| crystal | theory | remark | result |
|---|---|---|---|
| film of SiO₂ (101) (I4̄2d) on ZnPdF₆ (0001) | r²SCAN+rVV10 | - | work of separation 0.384 J/m²; shortest distance across 1.64 Å |
| film of Ga₂Te₅ (101) on Ta₃N₅ (001) | r²SCAN+rVV10 | - | work of separation 0.765 J/m²; shortest distance across 1.95 Å; interface dipole 0.939 eV |
| film of RbMnF₃ (100) on PbSe (100) | r²SCAN+rVV10 | - | work of separation 0.905 J/m²; shortest distance across 2.62 Å; interface dipole 0.115 eV |
| R-3m NaHoS2(10-14) on I-42d CuInS2(110), fit 2 | r²SCAN+rVV10 | - | work of separation 0.741 J/m²; shortest distance across 2.34 Å; interface dipole -1.37 eV |
| P63/mmc YCuO2(10-10) on Pnma CaH2(001) | r²SCAN+rVV10 | - | work of separation 1.08 J/m²; shortest distance across 1.96 Å; interface dipole 0.771 eV |
| film of Ru (101̄0) on RbHoS₂ (101̄4), fit 2 | r²SCAN+rVV10 | this method failed a lab check: work of separation | work of separation 1.90 J/m² |
| film of Rb₂P₃ (011) on GdInO₃ (101̄0) | r²SCAN+rVV10 | - | work of separation 0.609 J/m²; shortest distance across 2.58 Å; interface dipole -0.971 eV |
| Ir(001) on Hf-ended SrHfO3(010) (orthorhombic perovskite structure) | r²SCAN+rVV10 | this method failed a lab check: a work of adhesion's change between two substrates | work of separation 1.83 J/m²; work of adhesion (at most twice the metal's surface energy) 1.83 J/m²; contact angle 119 degrees |
| Pm-3m HfIr3(110) on Cmcm Sr3Sn2O7(100), fit 2 | r²SCAN+rVV10 | this method failed a lab check: work of separation | work of separation 1.32 J/m² |
| film of cubic CdS (110) on Pb₂OClF (010), fit 3 | r²SCAN+rVV10 | - | work of separation 0.476 J/m²; shortest distance across 2.64 Å; interface dipole 0.677 eV |
| film of TiH₂ (101) on Cu (100), fit 4 | r²SCAN+rVV10 | - | work of separation 2.49 J/m²; shortest distance across 1.71 Å; contact potential -0.321 eV |
| I4/mmm In(101) on P63/mmc AlTi4N3(0001) | r²SCAN+rVV10 | - | work of separation 3.10 J/m²; shortest distance across 2.81 Å; contact potential -0.934 eV |
| film of LuIr₂ (100) on Ba₂OTe (001) | r²SCAN+rVV10 | this method failed a lab check: work of separation | work of separation 1.60 J/m² |
| film of MgTe (101̄0) on rhombohedral Ga₂O₃ (101̄1) | r²SCAN+rVV10 | - | work of separation 1.32 J/m²; shortest distance across 1.98 Å; interface dipole 0.378 eV |
| film of ZrN (100) on α-W (110), fit 2 | r²SCAN+rVV10 | - | work of separation 3.24 J/m²; shortest distance across 2.30 Å; contact potential -2.83 eV |
| film of RbLaO₂ (0001) on hexagonal BN (0001) | r²SCAN+rVV10 | - | work of separation 0.183 J/m²; shortest distance across 3.41 Å; interface dipole -0.0987 eV |
| film of Au (111) on CsS (011) | r²SCAN+rVV10 | this method failed a lab check: work of separation | work of separation 0.453 J/m² |
| TiN (001) deposited on V₂C (110) | r²SCAN+rVV10 | - | work of separation 3.28 J/m²; work of adhesion (at most twice the metal's surface energy) 3.28 J/m²; contact angle 32.7 degrees; spacing 1.79 Å |
| Fm-3m PbS(100) on I4/mmm Ca4Sb2O(001) | r²SCAN+rVV10 | - | work of separation 0.616 J/m²; shortest distance across 2.82 Å; interface dipole 0.00234 eV |
| film of 4H SiC (112̄0) on Lu₂O₃ (100) | r²SCAN+rVV10 | - | work of separation 1.86 J/m²; shortest distance across 1.63 Å; interface dipole 0.448 eV |
| film of YAg (110) on α-W (110) | r²SCAN+rVV10 | - | work of separation 3.36 J/m²; shortest distance across 2.87 Å; contact potential -1.61 eV |
| film of ThTe (110) on K₂S (110), fit 2 | r²SCAN+rVV10 | this method failed a lab check: work of separation | work of separation 0.974 J/m² |
| Fm-3m KCl(100) on P2/c InTaO4(010) | r²SCAN+rVV10 | - | work of separation 0.486 J/m²; shortest distance across 2.59 Å; interface dipole -1.52 eV |
| film of Pd (110) on HfB₁₂ (110) | r²SCAN+rVV10 | - | work of separation 4.39 J/m²; shortest distance across 2.03 Å; contact potential -0.105 eV |